When a surface Mo atom (bonded to H and 10 Mo; level with the adsorbate-free surface's top heavy atom; one of 2 alike) beside the adsorbed product of the step SiH3(NiPr2) → SiH3* + NiPr2* on uncovered (110) face of molybdenum (surface coverage 0.89 nm⁻²) is calculated with r2SCAN on r2SCAN+rVV10 geometries (remark: the product may have lower forms), the ground-state q$_{Bader}$(Mo) is -0.01 e and the Bader charge on Mo in the core-hole state, including the charge of the hole is -0.44 e.